crystal  functional  result
NV⁻ in diamond with back Si+Si+Si at (+2, +2, +2)% strain  VASP (PBE, k-mesh)  photon energy of the ZPL 0.9838 eV; HR parameter S 1.49; z component of the Stark dipole 3.08 D
OV⁰ in 3C-SiC at (−1, −1, −1)% strain  VASP (PBE, k-mesh)  photon energy of the ZPL 1.154 eV; HR parameter S 1.46; z component of the Stark dipole -1.06 D
neutral charge state of OV in 3C-SiC under an applied strain of (+0.5, +0.5, 0)%  ΔSCF r²SCAN  photon energy of the ZPL 1.119 eV